Calculated properties

Compound, System, Method, Remark, Result
N vacancy with added H and F near the interface of Si3N4 on the polar faces of GaN, "1.2 Å inside the a-Si3N4 layer, measured from interface 1 with the Ga-face (0001) of GaN", HSE06, one site in one model; not checked against measurements, binding energy (positive if bound) relative to a free H atom and a free F atom (Fermi level at the CBM of GaN) 7.06 eV
N vacancy with added H and F near the interface of Al2O3 on GaN(0001), "1.5 Å from the Al2O3/Ga-face GaN(0001) interface (interface 1), on the GaN side", r2SCAN, one site in one model; includes a wider rearrangement of the stack; an unsure charge correction; not checked against measurements, "Eb (>0 bound, free-atom H and F reference), q = -3 conserved 7.85 eV"